Computed values

Task: estimate the r²SCAN result for BaSrRu2O6 in Imm2 (-1% biaxial strain in the (001) plane).
Answer: computed band gap 0.00 eV

Q: What does PBE give for N6Sc5Zr in C2/m?
A: The computed band gap is 0.00 eV.

Q: What does HSE06 give for Zn5S3Te2 in R3m?
A: The computed band gap is 1.18 eV.

Task: estimate the LDA result for S4SnW in P-6m2.
Answer: computed band gap 0.00 eV